Task: estimate the r²SCAN+rVV10 result for a surface Si atom (bonded to 4 Ni and Si, and to O of the adsorbate; 0.1 Å above the adsorbate-free surface's top heavy atom) beside intact adsorbed CO2 on bare, unpassivated NiSi(010) (space group No. 62, Pnma setting, b shortest) (coverage 0.89 per nm²) (remark: the thin slab distorts; the surface is metastable, as it has a lower form).
Answer: smallest bonded Si–Ni distance 2.29 Å, max. Si-Ni bond distance 2.44 Å, internuclear distance of the silicon-silicon bond 2.46 Å and Si–O bond length to the adsorbate 1.68 Å